DFT results

Calculations on Co substituting for Fe in Ta3FeS6 (P6322) (1 in 4) with PET-OMat-S (machine-learned potential) yield a substitution energy E_sub of 0.03 eV.
Calculations on the (001) surface of Co2PtNi2 (C2/m) (8.1 Å film) with PBEsol+DMFT yield a theoretical bandgap energy of 0.00 eV.
With mBEEF, we obtain for a thin film exposing the (100) face of YInGaN3 (film thickness ~11 Å, plane indexed on the ordered lattice, Sb replacing the outermost N atoms) a theoretical bandgap energy of 0.36 eV.
Calculations on BaPtO3 (P63mc) with optB88-vdW (remark: doubtful: it includes the strain energy of another functional's geometry) yield an E_form of -1.79 eV per atom.
With HISS, we obtain for a (100)-oriented surface of SrTe3 (P-421m) (15.5 Å thick film) an IP of 5.66 eV.
With HSE06, we obtain for Co2Ni3Al2 (C2/m) a N(E) within ~0.2 eV of E_F of 0.280 states/eV per atom, a degree of spin polarisation around E_F of -14.98 % and a highest spin moment of any atom of 2.027 Bohr magnetons.
With r2SCAN, we obtain for Sb substituting for Si in SiGe3C4 (Cm) (25% Sb) a lattice parameter a of 11.95 Å, a lattice parameter b of 3.229 Å, a unit-cell parameter c of 5.579 Å, an average bond length at the dopant site (4 nearest neighbors) of 2.107 Å and a ΔV/V (per-atom volumes) of 3.362 %.
With r2SCAN, we obtain for Li incorporated on the Ga sublattice in Sc2ZnGa (P4/mmm) (1 of 8 replaced) a lattice parameter a of 4.720 Å, a unit-cell parameter c of 3.341 Å, an average bond length at the dopant site (8 nearest neighbors) of 2.911 Å and a ΔV/V (per-atom volumes) of 0.636 %.
With PBEsol, we obtain for a thin film exposing the (100) face of VW (~8 Å thick, outermost V replaced by Ta) a WF of 4.17 eV.
Calculations on Zn incorporated on the Cd sublattice (site 2 of 3) in ScCd3InO6 (R3m) (1 of 12 replaced) with r2SCAN yield a lattice parameter a of 3.486 Å, a unit-cell parameter c of 45.19 Å, an average bond length at the dopant site (4 nearest neighbors) of 1.988 Å and a ΔV/V (per-atom volumes) of -1.478 %.
With HSE06, we obtain for a (10-10)-oriented surface of Au6GeBi2 (P-3m1) (10.1 Å thick film) a theoretical bandgap energy of 0.00 eV.
Calculations on Ag8Cu (C2/m) with PBEsol yield a V/N of 16.1 A^3/atom.
With r2SCAN+rVV10, we obtain for the (001) surface of CaMgGe (Pnma) (12.4 Å film) a specific surface energy of 1.02 J m⁻².
Calculations on a neutral vacant S site (site 3 of 6) in Zn7S6Se (R3m) (42 atoms per supercell, pure elements as reference) with r2SCAN yield a defect formation enthalpy ΔH_f of 4.14 eV.
Calculations on Ta substituting for Nb in Hf2NbSb (P4/mmm) (1 in 8) with HSE06 yield a N(E) within ~0.4 eV of E_F of 0.497 states/eV per atom.
With r2SCAN, we obtain for the (010) surface of La3NTeSe (P21/m) (4.2 Å film) a N(E) within ~0.2 eV of E_F of 0.803 states/eV per atom.
With LDA, we obtain for a (11-20)-oriented surface of KScO2 (P63/mmc) (6.4 Å thick film) an EA of 1.20 eV.
With LDA, we obtain for O incorporated on the C sublattice in Si3C (P-6m2) (1 of 8 replaced) a N(E) within ~0.4 eV of E_F of 0.149 states/eV per atom.
With PBEsol, we obtain for Fe3PtNi3 (I4mm) (remark: doubtful: it relaxed to a cell whose proportions differ from the given one's by over 8%) a lowest zone-center optical phonon frequency (negative if imaginary) of 77.08 cm⁻¹.
With r2SCAN, we obtain for As incorporated on the S sublattice (site 2 of 2) in a sheet of Mo2S2SeTe (12.5% As-doped) (remark: doubtful) an EA of 4.99 eV.
With LDA, we obtain for a (010)-oriented surface of TiAl2 (Pmmn) (5.6 Å thick film) (remark: doubtful: it includes the strain energy of another functional's geometry) a specific surface energy of 1.83 J m⁻².
With r2SCAN, we obtain for HfNb2AlC2 (P63/mmc) a N(E) within ~0.4 eV of E_F of 0.283 states/eV per atom.
Calculations on a neutral vacant Hg site in CsRbHgSn (Amm2) (32-atom host supercell) with r2SCAN (remark: doubtful) yield a cell spin magnetic moment of 0.500 Bohr magnetons and a highest spin moment of any atom of 0.063 Bohr magnetons.
Calculations on InGaAl2P2Sb2 (Cm) with PBEsol yield a V/N of 25.6 A^3/atom.